| crystal | symmetry | case | theory | remark | result |
|---|---|---|---|---|---|
| ErCuPb | P63mc | - | PBEsol | - | density of states within about 0.2 eV of the Fermi level 2.681 states/eV per atom; spin polarisation near the Fermi level -88.83 %; largest spin moment on one atom 2.546 μB |
| SrLaIr | P3m1, No. 156 | La-site Gd, 1 in 9 | HSEsol | - | density of states within about 0.4 eV of the Fermi level 0.392 states/eV per atom; spin polarisation near the Fermi level 2.15 %; net spin moment of the cell 7.269 μB; largest spin moment on one atom 7.051 μB |
| Ta2Au | Fmmm | (010) surface, 10.6 Å film | HSE06 | - | density of states within about 0.2 eV of the Fermi level 0.684 states/eV per atom |
| CaAs2 | P21/m | (010) surface, 5.7 Å film | r2SCAN | - | electron affinity 3.80 eV |
| ordered Ba₀.₅Ca₀.₅FeO₃ | P4/mmm, No. 123 | Ca-site Cd, 1 in 4 | MS0 | doubtful: it includes the strain energy of another functional's geometry | substitution energy 5.27 eV |
| ordered HfZr₀.₅Ti₀.₅N | Amm2, No. 38 | - | PBEsol | without LO-TO splitting | highest zone-center phonon 584 cm⁻¹ |
| CdHgZn6Te8 | Cm | neutral Te vacancy (site 2 of 8), 32-atom cell, from the pure elements | PET-OMat-S (machine-learned potential) | - | formation energy 2.73 eV |
| KCrSeTe | R3m | (11-20) surface, 7.9 Å film | r²SCAN+rVV10 | - | magnetic moment 0.75 μB per atom |
| Ba₂MnCrP₄O₁₄ | P1, No. 1 | - | N12 | doubtful: it includes the strain energy of another functional's geometry | energy of mixing from BaCrP2O7 and BaMnP2O7 in the P-1 structure 2.018 meV/atom |
| NaCrSe₂ | R3m, No. 160 | Se-site Cl (site 2 of 2), 1 in 14 | r²SCAN+rVV10 | - | net spin moment of the cell 22 μB; largest spin moment on one atom 3.285 μB |
| Ag₂Cu₇ | I4/mmm, No. 139 | (110) surface plane, 5.8 Å film | PBEsol | - | density of states within about 0.2 eV of the Fermi level 0.302 states/eV per atom |
| Hf₄GaC₃ | P6₃/mmc, No. 194 | C-site B (site 2 of 2), 1 in 18 | MACE-MPA-0 (machine-learned potential) | - | substitution energy 1.27 eV |
| BaMnN3 | Cmcm | (100) surface, 6.2 Å film | HSE06 | doubtful: the cells may differ in a second way, such as a distortion that only some of them made, so their differences needn't come from the stated change | work function 3.30 eV |
| ordered InP₀.₅As₀.₅ | P4/mmm, No. 123 | - | WC | - | density of states within about 0.2 eV of the Fermi level 0.533 states/eV per atom; mean Fermi velocity 6.949 10⁵ m/s |
| KCrOsO₆ | P312, No. 149 | (112̄0) surface plane, 5.1 Å film | MACE-MPA-0 (machine-learned potential) | not the ground state | surface energy 0.35 J/m² |
| ordered Cd₀.₇₅Hg₀.₂₅S | P1, No. 1 | neutral S vacancy (site 1 of 8), 32-atom cell, from the pure elements | PET-OMat-S (machine-learned potential) | - | formation energy 1.51 eV |
| Ba6PdAg5 | Cmmm | (100) surface, 8.4 Å film | HSE06 | - | calculated band gap 0.00 eV |
| CuGa4AlTe8 | P-42m | Si substituting for Ga, 1 in 8 | PBEsol | doubtful | net spin moment of the cell 0.135 μB; largest spin moment on one atom 0.013 μB |
| ordered Sr₀.₂₅Ca₀.₇₅Au | P4/mmm, No. 123 | neutral Ca interstitial, 32-atom cell | r2SCAN | - | density of states within about 0.4 eV of the Fermi level 0.600 states/eV per atom |
| Zr6In2N | Fm-3m | (111) surface, 15.4 Å film | r2SCAN | - | mean distance to the nearest neighbour 2.457 Å; distance between the film's outermost nuclei 13.30 Å; shortest distance between two atoms 2.206 Å |
| Li2HgSiSe4 | I-42m | (100) surface, 11.4 Å film | HSE12 | - | ionization energy 5.85 eV |
| WTe₂ | - | 2D form | r2SCAN | - | electron affinity 3.75 eV |
| MoBiO₄ | Pnc2, No. 30 | - | r2SCAN | doubtful: the average over energy may be far from the value at the Fermi level itself, and can even change the other way | density of states within about 0.4 eV of the Fermi level 0.156 states/eV per atom |
| SrAg₂S₂ | Fddd, No. 70 | Sr-site La, 1 in 6 | r2SCAN | - | lattice constant a 8.342 Å; lattice constant b 8.722 Å; lattice constant c 12.75 Å; mean distance from the doped site to its 6 nearest neighbours 2.936 Å; change in volume per atom -2.885 % |